Computed values

| formula | space group | system | functional | remark | result |
|---|---|---|---|---|---|
| CuInTe2 | I-42d | Ti substituting for Cu, 1 in 8 | PBEsol+SOC | doubtful: the moment doesn't fit the electron count, so bands are partly filled on this k-mesh | total spin magnetic moment of the cell 2.191 μ_B; largest atomic spin magnetic moment 1.351 μ_B; maximum absolute local orbital moment 0.039 μ_B |
| RbKBrI | P4/mmm | sulfur incorporated on the iodine sublattice, on 1 of 8 sublattice sites | DFT (r2SCAN) | - | total spin magnetic moment of the cell 0.999 μ_B; largest atomic spin magnetic moment 0.514 μ_B |
| MgZnSSe | Pm | chlorine incorporated on the selenium sublattice (site 4 of 4), on 1 of 8 sublattice sites | AM05 | doubtful: the run may have ended in a false, metastable or unconverged electronic or spin state | total spin magnetic moment of the cell 0.000 μ_B; largest atomic spin magnetic moment 0.000 μ_B |
| zinc blende LiCl | - | lead incorporated on the lithium sublattice, on 1 of 27 sublattice sites | DFT (r2SCAN) | - | total spin magnetic moment of the cell 1 μ_B; largest atomic spin magnetic moment 0.328 μ_B |
| Lu2FeS4 | Fd-3m | bromine incorporated on the sulfur sublattice, on 1 of 16 sublattice sites | HSE12 | - | total spin magnetic moment of the cell 15.41 μ_B; largest atomic spin magnetic moment 3.543 μ_B |
| NiCl2 | P63mc | tellurium incorporated on the chlorine sublattice (site 2 of 2), on 1 of 16 sublattice sites | r2SCAN+rVV10 | - | total spin magnetic moment of the cell 15 μ_B; largest atomic spin magnetic moment 1.596 μ_B |
| CsRb2IrO4 | I-4m2 | neutral O interstitial, 32-atom cell | N12 | - | total spin magnetic moment of the cell 8 μ_B; largest atomic spin magnetic moment 0.903 μ_B |
| AgBC4N4 | P-43m | zirconium incorporated on the silver sublattice, on 1 of 4 sublattice sites | DFT (r2SCAN) | - | total spin magnetic moment of the cell 1 μ_B; largest atomic spin magnetic moment 0.325 μ_B |
| MgTiTa2O8 | C2 | neutral Ta vacancy (8-fold site), 48-atom cell | DFT (r2SCAN) | doubtful: two programs disagree under PBEsol | total spin magnetic moment of the cell 1 μ_B; largest atomic spin magnetic moment 0.673 μ_B |
| Ba3SiO5 | I4/mcm | rhodium incorporated on the silicon sublattice, on 1 of 4 sublattice sites | DFT-PBEsol | - | total spin magnetic moment of the cell 1 μ_B; largest atomic spin magnetic moment 0.418 μ_B |
| CoSb2O6 | P-31m | neutral cobalt on the antimony site, supercell of 27 atoms | DFT (LDA) | not the ground state | total spin magnetic moment of the cell 11 μ_B; largest atomic spin magnetic moment 2.679 μ_B |
| Ca2MnSnSe4 | P2/m | neutral tin on the selenium site (next to 3 Ca, 1 Mn and 2 Sn), supercell of 32 atoms | DFT (r2SCAN) | doubtful: the run may have ended in a false, metastable or unconverged electronic or spin state | total spin magnetic moment of the cell 22 μ_B |
| CdHg3Zn4S8 | P3m1 | neutral Zn vacancy (site 4 of 4), 48-atom cell | DFT (r2SCAN) | doubtful: the moment doesn't fit the electron count, so bands are partly filled on this k-mesh | total spin magnetic moment of the cell 0.750 μ_B; largest atomic spin magnetic moment 0.121 μ_B |
| Mn6Co6WGe5 | P-62m | middle pair | DFT-PBEsol | doubtful: the cell, or its vacuum, may be too small for this result | total spin magnetic moment of the cell 24.94 μ_B; pair binding energy (negative = bound) -0.049 eV |
| Ba3SSe2 | P-3m1 | neutral selenium vacancy, supercell of 24 atoms | DFT-PBEsol | doubtful: the moment doesn't fit the electron count, so bands are partly filled on this k-mesh | total spin magnetic moment of the cell 1.111 μ_B; largest atomic spin magnetic moment 0.013 μ_B |
| SnGe2C | P-6m2 | neutral germanium vacancy (next to 1 C), supercell of 32 atoms | DFT-PBEsol | doubtful | total spin magnetic moment of the cell 0.188 μ_B; largest atomic spin magnetic moment 0.073 μ_B |
| CsNiC2N2Br | I4/mmm | neutral nitrogen vacancy, supercell of 28 atoms | DFT (LDA) | - | total spin magnetic moment of the cell 3 μ_B; largest atomic spin magnetic moment 1.333 μ_B |
| BaAu2SnS4 | I222 | Cl substituting for S, 1 in 16 | r2SCAN+D3(BJ) | - | total spin magnetic moment of the cell 1 μ_B; largest atomic spin magnetic moment 0.192 μ_B |
| AgGaO2 | Pna21 | cadmium incorporated on the gallium sublattice, on 1 of 8 sublattice sites | AM05 | doubtful | total spin magnetic moment of the cell 0.000 μ_B; largest atomic spin magnetic moment 0.000 μ_B |
| Cd3Ga2HfO8 | P1 | Cu substituting for Cd (site 3 of 3), 1 in 6 | HLE16 | - | total spin magnetic moment of the cell 1 μ_B; largest atomic spin magnetic moment 0.469 μ_B |
| Sc2Co12P7 | P-6 | neutral Co-on-Sc antisite (12-fold site), 42-atom cell | hybrid DFT (HSE06) | doubtful: the cells may be in different spin or electronic states, so their differences needn't come from the stated change | total spin magnetic moment of the cell 16 μ_B; largest atomic spin magnetic moment 2.023 μ_B |
| CsH2I | Pmmn | tellurium incorporated on the iodine sublattice, on 1 of 8 sublattice sites | PBEsol+D3(BJ) | - | total spin magnetic moment of the cell 1 μ_B; largest atomic spin magnetic moment 0.423 μ_B |
| Ag3TiF7 | R3m | neutral F interstitial, 33-atom cell | r2SCAN+rVV10 | - | total spin magnetic moment of the cell 1 μ_B; largest atomic spin magnetic moment 0.227 μ_B |
| quartz (SiO2) | P3221 | sodium incorporated on the silicon sublattice, 16.7% Na doping | TM | doubtful: the cell's symmetry or starting geometry may have kept it from a lower structure | total spin magnetic moment of the cell 2.999 μ_B; largest atomic spin magnetic moment 0.608 μ_B |
| thortveitite (Sc2Si2O7) | C2/m | erbium incorporated on the scandium sublattice, on 1 of 8 sublattice sites | DFT-PBEsol | - | total spin magnetic moment of the cell 3 μ_B; largest atomic spin magnetic moment 2.874 μ_B |
| Sc2SiO5 | I41/amd | neutral oxygen vacancy (4-fold site), supercell of 32 atoms | DFT-PBEsol | doubtful: the moment doesn't fit the electron count, so bands are partly filled on this k-mesh | total spin magnetic moment of the cell 1.332 μ_B; largest atomic spin magnetic moment 0.119 μ_B |
| Y3ScO6 | R-3 | vanadium incorporated on the scandium sublattice (site 1 of 2), on 1 of 4 sublattice sites | vdW-DF | - | total spin magnetic moment of the cell 2 μ_B; largest atomic spin magnetic moment 1.765 μ_B |
| ordered Sr0.5Ca0.5O | P4/mmm | phosphorus incorporated on the oxygen sublattice (next to 2 Ca and 4 Sr), on 1 of 16 sublattice sites | DFT-PBEsol | - | total spin magnetic moment of the cell 1 μ_B; largest atomic spin magnetic moment 0.517 μ_B |
| In3PAs2 | P63mc | neutral arsenic vacancy (site 1 of 2), supercell of 36 atoms | rMS-RPBEl | doubtful | total spin magnetic moment of the cell 0.333 μ_B; largest atomic spin magnetic moment 0.038 μ_B |
| ordered BaSe0.25Te0.75 | Cmmm | antimony incorporated on the selenium sublattice, on 1 of 4 sublattice sites | DFT-PBEsol | - | total spin magnetic moment of the cell 1 μ_B; largest atomic spin magnetic moment 0.496 μ_B |
| BN | F-43m | Pd substituting for B, 1 in 27 | LAK | - | total spin magnetic moment of the cell 3 μ_B; largest atomic spin magnetic moment 1.343 μ_B |
| zircon-type LuVO4 | I41/amd | Pd substituting for V, 1 in 6 | AK13 | - | total spin magnetic moment of the cell 1 μ_B; largest atomic spin magnetic moment 0.383 μ_B |